Compound & System & Functional & Remark & Segregation energy from substitutional solution in the Al3Sc bulk (negative when the solute is bound) [eV] \\
\hline
substitutional Ti on the Al site at the Σ5 (310)[001] symmetric tilt grain boundary in L1₂-ordered Al3Sc & solute on the Al site 1.9 Å away from the interface plane, boundary area of 1.06 nm² per solute atom & r2SCAN meta-GGA & not checked against measurements & -0.42 \\